DFT results

At the optB88-vdW level, V5Si (space group Cmmm, no. 65) shows a DOS within ~0.2 eV of E_F of 0.993 states/eV per atom.
At the vdW-DF3-opt2 level, the PdRh4Ta5 (101) surface (space group P4/mmm, no. 123) (11.2 Å film) shows a DOS within ~0.2 eV of E_F of 0.857 states/eV per atom.
According to r2SCAN-L, the Al5Ti2 (100) surface (space group C2/m, no. 12) (11.3 Å film) has a DOS within ~0.2 eV of E_F of 0.756 states/eV per atom.
According to DFT-PBEsol, a (110) film of Cu2PdPt (about 8 Å thick) has a DOS within ~0.2 eV of E_F of 1.488 states/eV per atom.
According to DFT-r2SCAN, the MoTaN2 (11-20) surface (space group P-6m2, no. 187) (4.3 Å film) has a DOS within ~0.2 eV of E_F of 0.509 states/eV per atom.
At the DFT-HSE06 level, a (110) film of Zn4Ca5Ge (about 10 Å thick (on the ordered crystal's own axes)) shows a DOS within ~0.2 eV of E_F of 0.543 states/eV per atom.
At the DFT (LDA) level, the NiY2Ge (010) surface (space group P2_1/m, no. 11) (8.2 Å film) shows a DOS within ~0.2 eV of E_F of 0.545 states/eV per atom.
At the DFT-PBEsol level, VPd2 (space group Immm) shows a DOS within ~0.2 eV of E_F of 0.814 states/eV per atom and a Fermi-surface average of v_F of 4.071 10⁵ m/s.
According to DFT-PBEsol, the Bi2SnBa2 (010) surface (space group Immm, no. 71) (11.1 Å film) has a DOS within ~0.2 eV of E_F of 0.511 states/eV per atom.
According to DFT-r2SCAN, the Mo7W5 (100) surface (space group C2/m, no. 12) (13.3 Å film) (remark: doubtful) has a DOS within ~0.2 eV of E_F of 0.601 states/eV per atom.
At the DFT-HSE06 level, CrTi4N5 (space group I4/mmm, no. 139) (remark: not the ground state) shows a DOS within ~0.2 eV of E_F of 0.274 states/eV per atom, a spin polarisation near the Fermi level of -16.96 % and a maximum site-projected spin moment of 2.511 Bohr magnetons.
At the DFT-HSE06 level, the Ga3VNb4 (100) surface (space group I4/mcm, no. 140) (10.1 Å film) shows a DOS within ~0.2 eV of E_F of 0.586 states/eV per atom.
At the DFT-HSE06 level, the Tl2Pd (101) surface (space group I4/mcm, no. 140) (8.7 Å film) shows a DOS within ~0.2 eV of E_F of 0.444 states/eV per atom.
According to DFT-HSE06, the PdNbZr2 (110) surface (space group P4/mmm, no. 123) (7.1 Å film) has a DOS within ~0.2 eV of E_F of 1.072 states/eV per atom.
At the DFT-PBEsol level, the AlCuIrRu (110) surface (space group P4mm, no. 99) (8.1 Å film) shows a DOS within ~0.2 eV of E_F of 0.829 states/eV per atom.
According to DFT-HSE06, a (100) film of Sc2Co2Zn (about 10 Å thick (on the ordered crystal's own axes), with Ni for the outermost Co) has a DOS within ~0.2 eV of E_F of 0.439 states/eV per atom.
At the MGGAC level, Sn6AuPdSb2 (space group C2, no. 5) (remark: doubtful) shows a DOS within ~0.2 eV of E_F of 0.359 states/eV per atom.
According to DFT-PBEsol, the NiRu3Mo2 (11-20) surface (space group P3m1, no. 156) (4.1 Å film) has a DOS within ~0.2 eV of E_F of 1.226 states/eV per atom.
According to DFT (LDA), a (0001) film of Sn2V (about 7 Å thick) has a DOS within ~0.2 eV of E_F of 1.252 states/eV per atom, a spin polarisation near the Fermi level of 33.61 % and a maximum site-projected spin moment of 1.791 Bohr magnetons.
According to DFT-r2SCAN, a (001) film of Fe4Zn3 (about 10 Å thick ({100} on the underlying cubic axes), with Hg for the outermost Zn) has a DOS within ~0.2 eV of E_F of 0.636 states/eV per atom, a spin polarisation near the Fermi level of -48.53 % and a maximum site-projected spin moment of 2.923 Bohr magnetons.
At the DFT-PBEsol level, the IrMn3Si (001) surface (space group P2_13, no. 198) (12.5 Å film) (remark: doubtful) shows a DOS within ~0.2 eV of E_F of 0.816 states/eV per atom, a spin polarisation near the Fermi level of 14.06 % and a maximum site-projected spin moment of 3.580 Bohr magnetons.
According to DFT-PBEsol, a (101) film of Pt4Ag (about 10 Å thick ({531} on the underlying cubic axes), with Rh for the outermost Pt) has a DOS within ~0.2 eV of E_F of 1.648 states/eV per atom and a spin polarisation near the Fermi level of -0.23 %.
At the HISS level, the Ga6Co5Fe (001) surface (space group Immm, no. 71) (6.0 Å film) shows a DOS within ~0.2 eV of E_F of 0.157 states/eV per atom and a maximum site-projected spin moment of 2.995 Bohr magnetons.
According to optB88-vdW, the Ga2Zr2Hf (101) surface (space group P4/mbm, no. 127) (11.5 Å film) has a DOS within ~0.2 eV of E_F of 1.040 states/eV per atom.
At the DFT-r2SCAN level, GaCuPdHf (space group F-43m, no. 216) shows a DOS within ~0.2 eV of E_F of 0.335 states/eV per atom and a Fermi-surface average of v_F of 5.478 10⁵ m/s.
At the DFT-r2SCAN level, the PtZrSi (10-10) surface (space group P6_3mc, no. 186) (3.6 Å film) shows a DOS within ~0.2 eV of E_F of 1.210 states/eV per atom.
According to r2SCAN+SOC, Co3Ir4Ru (space group P4/mmm, no. 123) has a DOS within ~0.2 eV of E_F of 1.112 states/eV per atom, a maximum site-projected spin moment of 1.958 Bohr magnetons and a maximum absolute site-resolved orbital moment m_orb of 0.078 Bohr magnetons.
According to HISS, the ScY2Ge2 (100) surface (space group P4/mbm, no. 127) (7.3 Å film) has a DOS within ~0.2 eV of E_F of 1.043 states/eV per atom.
At the BEEF-vdW level, MoTaSi (space group Ima2, no. 46) shows a DOS within ~0.2 eV of E_F of 0.787 states/eV per atom.
At the HISS level, the Sn3GaSc2 (001) surface (space group I4_1/amd, no. 141) (15.1 Å film) shows a DOS within ~0.2 eV of E_F of 0.397 states/eV per atom.
According to DFT-HSE06, the ordered Ta0.5Nb0.5N (10-10) surface (space group P-62m, no. 189) (10.3 Å film) has a DOS within ~0.2 eV of E_F of 0.300 states/eV per atom.
At the DFT-HSE06 level, the GaIn2Te2Se (100) surface (space group Imm2, no. 44) (8.4 Å film) shows a DOS within ~0.2 eV of E_F of 0.346 states/eV per atom.